tantalum vanadium oxide (TaV3O8) in #38, ε_[010] = -1%, uniaxial by r2SCAN meta-GGA => density of states within about 0.4 eV of the Fermi level 0.301 states/eV per atom, spin polarisation near the Fermi level 99.90 %, largest spin moment on one atom 1.690 μB
Sn2GeSi in #6 by DFT (PBE) => density of states within about 0.4 eV of the Fermi level 0.089 states/eV per atom
intermetallic Ni7AuIn4 in #187 by LDA (VWN) => density of states within about 0.4 eV of the Fermi level 0.675 states/eV per atom
intermetallic Y2CoGa8 in #123, ε_[001] = +1%, uniaxial by r2SCAN meta-GGA => density of states within about 0.4 eV of the Fermi level 0.324 states/eV per atom, energy relative to the unstrained cell 0.758 meV/atom, uniaxial stress, positive in tension 1.479 GPa